Calculations on cubic Ba$_{2}$GaNbO$_{6}$ (space group Fm$\bar{3}$m, No. 225) with r²SCAN yield a vibrational free energy (50 K) of 57 meV/atom, a vibrational free energy (100 K) of 56 meV/atom, a vibrational free energy (200 K) of 45 meV/atom, a vibrational free energy (298 K) of 27 meV/atom, a vibrational free energy (600 K) of -69 meV/atom and a vibrational free energy (1000 K) of -251 meV/atom. Calculations on MgHgSe2 (space group R3m) with r2SCAN+rVV10 yield a vibrational free energy (50 K) of 25 meV/atom, a vibrational free energy (100 K) of 18 meV/atom, a vibrational free energy (200 K) of -9 meV/atom, a vibrational free energy (298 K) of -47 meV/atom, a vibrational free energy (600 K) of -207 meV/atom and a vibrational free energy (1000 K) of -479 meV/atom. Calculations on antiperovskite Mn$_{3}$ZnN (space group Pm$\bar{3}$m, No. 221) with r²SCAN yield a vibrational free energy (50 K) of 49 meV/atom, a vibrational free energy (100 K) of 47 meV/atom, a vibrational free energy (200 K) of 34 meV/atom, a vibrational free energy (298 K) of 12 meV/atom, a vibrational free energy (600 K) of -95 meV/atom and a vibrational free energy (1000 K) of -295 meV/atom. Calculations on monoclinic Na$_{2}$CeS$_{3}$ (space group C2/m, No. 12) with r²SCAN yield a vibrational free energy (50 K) of 31 meV/atom, a vibrational free energy (100 K) of 28 meV/atom, a vibrational free energy (200 K) of 10 meV/atom, a vibrational free energy (298 K) of -19 meV/atom, a vibrational free energy (600 K) of -151 meV/atom and a vibrational free energy (1000 K) of -385 meV/atom. With r2SCAN+rVV10, we obtain for tetragonal CuGaSnSe$_{4}$ (space group I$\bar{4}$, No. 82) a vibrational free energy (50 K) of 27 meV/atom, a vibrational free energy (100 K) of 21 meV/atom, a vibrational free energy (200 K) of -2 meV/atom, a vibrational free energy (298 K) of -36 meV/atom, a vibrational free energy (600 K) of -183 meV/atom and a vibrational free energy (1000 K) of -438 meV/atom. With r2SCAN+rVV10, we obtain for monoclinic La$_{2}$Br$_{5}$ (space group P2$_{1}$/m, No. 11) a vibrational free energy (50 K) of 19 meV/atom, a vibrational free energy (100 K) of 12 meV/atom, a vibrational free energy (200 K) of -16 meV/atom, a vibrational free energy (298 K) of -56 meV/atom, a vibrational free energy (600 K) of -223 meV/atom and a vibrational free energy (1000 K) of -505 meV/atom. With r2SCAN+rVV10, we obtain for tetragonal CsNaTe (space group P4/nmm, No. 129) a vibrational free energy (50 K) of 15 meV/atom, a vibrational free energy (100 K) of 5 meV/atom, a vibrational free energy (200 K) of -28 meV/atom, a vibrational free energy (298 K) of -74 meV/atom, a vibrational free energy (600 K) of -259 meV/atom and a vibrational free energy (1000 K) of -564 meV/atom. Calculations on Ca3SeO6 (space group R-3) with r²SCAN yield a vibrational free energy (50 K) of 68 meV/atom, a vibrational free energy (100 K) of 67 meV/atom, a vibrational free energy (200 K) of 60 meV/atom, a vibrational free energy (298 K) of 46 meV/atom, a vibrational free energy (600 K) of -33 meV/atom and a vibrational free energy (1000 K) of -194 meV/atom.